DFT results

| compound | symmetry | case | method | remark | energy of substitution [eV] |
|---|---|---|---|---|---|
| rock-salt CsCl | Fm-3m | Te incorporated on the Cl sublattice (Te(Cl)), 1/16 substitution | revPBE+D3(BJ) | doubtful: it includes the strain energy of another functional's geometry | 4.0 |
| CoNiSi4 | R-3m | In incorporated on the Si sublattice (In(Si)) (10-fold site), 1/16 substitution | PBE | doubtful: it includes the strain energy of another functional's geometry | 1.9 |
| Si | R-3m | Ga at a substitutional site (Ga(Si)), -2.4% (111) epitaxial strain, dopant fraction 1/32 | PBE | doubtful | 0.7 |
| Pd3Ni4Ge4Si | Fmm2 | Co incorporated on the Pd sublattice (Co(Pd)) (site 1 of 2), 1/6 substitution | MACE-MPA-0 (machine-learned potential) | - | 1.0 |
| In3GaTeSe3 | P3m1 | Al substituting for Ga, 1 in 4 | LDA | doubtful: it includes the strain energy of another functional's geometry | -0.4 |
| PtTe | R-3m | Pd incorporated on the Pt sublattice (Pd(Pt)), 1/14 substitution | MACE-MPA-0 (machine-learned potential) | doubtful: it includes the strain energy of another functional's geometry | 0.2 |
| YAl3N4 | C2/m | Ti incorporated on the Al sublattice (Ti(Al)) (6-fold site), 1/12 substitution | PET-OMat-S (machine-learned potential) | - | -0.8 |
| Y2AlSi2 | C2/m | Ga incorporated on the Si sublattice (Ga(Si)), 1/14 substitution | r2SCAN | - | 0.4 |
| RuPt | R-3m | Ag incorporated on the Ru sublattice (Ag(Ru)), +1% biaxial strain in the (0001) plane (cubic {111}), 1 in 16 substituted | PET-OMat-S (machine-learned potential) | - | 0.6 |
| HfSiC2 | P3m1 | N substituting for C (next to 1 Hf and 3 Si), 1 in 18 | r²SCAN+D3(BJ) | doubtful | -0.7 |
| Al5Sb4Bi | I-4m2 | Te incorporated on the Bi sublattice (Te(Bi)), 1/5 substitution | PET-OMat-S (machine-learned potential) | - | -0.6 |
| BP | I-4m2 | S incorporated on the P sublattice (S(P)), +1.6% (001) epitaxial strain, dopant fraction 1/16 | PBE | - | 1.8 |
| cadmium dolomite (MgCdC2O6) | - | Ca incorporated on the Mg sublattice (Ca(Mg)), 1/4 substitution | PBE+D3 | doubtful: it includes the strain energy of another functional's geometry | -1.0 |
| Cd3ZnS2Se2 | Pm | Ga incorporated on the Cd sublattice (Ga(Cd)) (site 3 of 3), 1/12 substitution | PBE | - | 0.8 |
| In2Ga2AlAs5 | Cm | Hg substituting for In (site 1 of 2), 1 in 6 | PBEsol | - | 1.0 |
| Cd4S3Se | R-3m | Br substituting for S (site 2 of 2), 1 in 12 | r2SCAN | doubtful: it includes the strain energy of another functional's geometry | 0.0 |